Task: estimate the transition-state theory on rev-vdW-DF2//r²SCAN+rVV10 result for the reaction MoCl5 → MoCl4* + Cl* at a full inhibitor layer of acetylacetone (enol) (bound by Hacac → C5H7O2* + ½ H2; 3.4 per nm²), less one molecule per cell, on bare TiN(100) (1.78 nm² cell, gas at 10 Pa) (remark: not checked against measurements; an unconfirmed saddle; with estimated vibrations).
Answer: Arrhenius activation energy of the reaction from the adsorbed state (400 °C) 0.38 eV, log10 of the rate constant of the reaction from the adsorbed state in s⁻¹ (400 °C) 10.3, log10 of the reverse rate constant in s⁻¹ (400 °C) -3.8 and log10 of the reaction probability per collision (400 °C) 0.0

Q: What does transition-state theory on rev-vdW-DF2//r²SCAN+rVV10 give for the reaction [C5H13O2Si]* + Hf(NEtMe)4 → NEtMe* + [C5H13O2Si]Hf(NEtMe)3* (Hf(NEtMe)4 = tetrakis(ethylmethylamido)hafnium) at a full inhibitor layer of trimethoxy(propyl)silane (bound by Si(nPr)(OMe)3 + H* → SiC5H13O2* + CH4O; 2.5 per nm²) on amorphous HfO2 with 6.7 OH per nm² (1.19 nm² cell, gas at 10 Pa) (remark: not checked against measurements; from a constrained structure, not a true saddle; one patch of a glass that a learned potential made; with estimated vibrations)?
A: The Arrhenius activation energy of the reaction from the adsorbed state (250 °C) is 2.78 eV, the log10 of the rate constant of the reaction from the adsorbed state in s⁻¹ (250 °C) is -17.4 and the log10 of the reaction probability per collision (250 °C) is -32.4.

Task: estimate the transition-state theory on rev-vdW-DF2//r²SCAN+rVV10 result for the reaction Ta(NMe2)5 → Ta(NMe2)4* + NMe2* (Ta(NMe2)5 = pentakis(dimethylamido)tantalum) at a full inhibitor layer of acetylacetone (enol) (bound by Hacac → C5H7O2* + ½ H2; 2.7 per nm²) on bare W(110) (1.48 nm² cell, gas at 10 Pa) (remark: not checked against measurements; from a constrained structure, not a true saddle; with estimated vibrations).
Answer: Arrhenius activation energy of the reaction from the adsorbed state (250 °C) 5.06 eV, log10 of the rate constant of the reaction from the adsorbed state in s⁻¹ (250 °C) -39.1 and log10 of the reaction probability per collision (250 °C) -53.5

Q: What does transition-state theory on ωB97M-V//r²SCAN+rVV10 give for the reaction N-H* + Hf(OtBu)4 → N-Hf(OtBu)3* + tBuOH (Hf(OtBu)4 = tetrakis(tert-butoxo)hafnium) at a full inhibitor layer of acetic acid (bound by AcOH + NH2* → C2H3O2* + NH3; 4.3 per nm²) on amorphous Si3N4 surface with 4.3 NH2 nm⁻² and 4.3 NH nm⁻² (1.16 nm² cell, gas at 10 Pa) (remark: not checked against measurements; crowded by its periodic images; from a constrained structure, not a true saddle; its edge-sharing tetrahedra may be unusually reactive; one patch of a glass that a learned potential made; the slab has a lower form; with estimated vibrations)?
A: The Arrhenius activation energy of the reaction from the adsorbed state (250 °C) is 2.24 eV and the log10 of the rate constant of the reaction from the adsorbed state in s⁻¹ (250 °C) is -11.5.